PtSe2Br2 (C2/m), sheet, 2 layers by DFT-LDA → ionization potential (IP) 6.07 eV
ordered Mg$_{0.5}$Hg$_{0.5}$S (010) surface (Pmc2$_1$, No. 26), 14.0 Å slab by HSEsol → ionization potential (IP) 6.85 eV
S$_4$Se$_2$Sn$_2$Zr (C2/m, No. 12), two-dimensional (2D) nanosheet, number of layers: 1 by DFT-LDA → ionization potential (IP) 6.45 eV
Br$_4$Cl$_2$Rb$_2$Te (101) surface (I4/m, No. 87), 18.3 Å slab by SCAN+rVV10 → ionization potential (IP) 6.30 eV
hexagonal H$_3$O$_3$Y (0001) surface, 8.7 Å slab by TASK → ionization potential (IP) 5.52 eV
PbCd3S4 (Cm), (010) surface, 6.3 Å film by DFT-LDA → ionization potential (IP) 5.32 eV
CuMgP (110) surface (F-43m, No. 216), 10.2 Å slab by N12-SX → ionization potential (IP) 4.00 eV
double perovskite Ba$_2$CdO$_6$Te (110) surface, 5.9 Å slab by GGA-PBEsol → ionization potential (IP) 5.70 eV
MgPb3S4 (R-3m), (11-20) surface, 8.1 Å film by r²SCAN → ionization potential (IP) 5.01 eV
B$_2$C$_8$HgN$_8$ (P-3m1, No. 164), two-dimensional (2D) nanosheet, number of layers: 1 by r2SCAN+D3(BJ)+SOC → ionization potential (IP) 9.88 eV
ordered Hg$_{0.25}$Zn$_{0.75}$S$_{0.25}$Te$_{0.75}$ (11-20) surface (P3m1, No. 156), 10.6 Å slab by r²SCAN → ionization potential (IP) 5.28 eV
PS$_3$Zn (R-3, No. 148), two-dimensional (2D) nanosheet, number of layers: 1 by r2SCAN+D3(BJ) → ionization potential (IP) 6.33 eV
AlIn$_2$P$_3$ (010) surface (Cm, No. 8), 6.1 Å slab by HSE → ionization potential (IP) 5.80 eV
S$_2$Sb, bismuth replacing sulfur (next to 1 Sb) in a sheet, 1 out of 20 by r2SCAN+D4 (remark: doubtful) → ionization potential (IP) 4.67 eV
ordered In$_{0.5}$Ga$_{0.5}$S$_{0.5}$Se$_{0.5}$ (110) surface (Pmn2$_1$, No. 31), 11.8 Å slab by DFT-LDA (remark: doubtful: the cells may differ in a second way, such as a distortion that only some of them made, so their differences needn't come from the stated change) → ionization potential (IP) 5.65 eV
ordered Mg$_{0.4}$Cd$_{0.4}$Zn$_{0.2}$S (100) surface (Imm2, No. 44), 8.0 Å slab by HSE → ionization potential (IP) 6.74 eV